| Formula | Space group | System | Method | Result |
|---|---|---|---|---|
| tetragonal CdMgS2 | #115 | -1.2% biaxial strain in the (001) plane | r2SCAN | E_strain 1.183 meV/atom; direction-averaged in-plane stress σip (positive for tension) -0.619 GPa |
| trigonal Al2GaP3 | #156 | +3% uniaxial strain along [0001] | rSCAN | E_strain 9.128 meV/atom; uniaxial stress (tension positive) 4.816 GPa |
| tetragonal AlZnSc2 | #123 | +3% biaxial strain in the (110) plane, other dimensions held | PET-OMAD-S (machine-learned potential) | E_strain 18.07 meV/atom; direction-averaged in-plane stress σip (positive for tension) 4.898 GPa |
| monoclinic Ag2BaSiS2Te2 | #5 | +2.4% biaxial strain in the (001) plane, other dimensions held | SevenNet-l3i5 (machine-learned potential) | E_strain 5.538 meV/atom; direction-averaged in-plane stress σip (positive for tension) 1.258 GPa |
| orthorhombic palladium monosilicide | - | -1% biaxial strain in the (001) plane | PET-OMAD-S (machine-learned potential) | E_strain 1.896 meV/atom; direction-averaged in-plane stress σip (positive for tension) -2.116 GPa |
| SrMg2Bi2 | I4/mmm | +2% biaxial strain in the (001) plane, other dimensions held | r2SCAN | E_strain 6.503 meV/atom; direction-averaged in-plane stress σip (positive for tension) 1.603 GPa |
| trigonal Mo2WSe2Te4 | #156 | +2% biaxial strain in the (0001) plane | optB88-vdW | E_strain 9.886 meV/atom; direction-averaged in-plane stress σip (positive for tension) 2.978 GPa |
| rhombohedral BSiPN4 | #146 | +4.5% biaxial strain in the (10-10) plane, other dimensions held | r2SCAN | E_strain 73.44 meV/atom; direction-averaged in-plane stress σip (positive for tension) 20.41 GPa |
| KAuSe2 | P4/mbm | -3% biaxial strain in the (100) plane, other dimensions held | PBEsol | E_strain 12.09 meV/atom; direction-averaged in-plane stress σip (positive for tension) -2.533 GPa |
| monoclinic BiLaNa2S4 | #10 | +0.5% uniaxial strain along [100] | r2SCAN | E_strain 0.096 meV/atom; uniaxial stress (tension positive) 0.246 GPa |
| ZnHgSe2 | Cm | +2% uniaxial strain along [001] | PBEsol | E_strain 1.717 meV/atom; uniaxial stress (tension positive) 1.103 GPa |
| hexagonal germanium dioxide | - | +3% biaxial strain in the (0001) plane | SG4 | E_strain 3.946 meV/atom; direction-averaged in-plane stress σip (positive for tension) 1.800 GPa |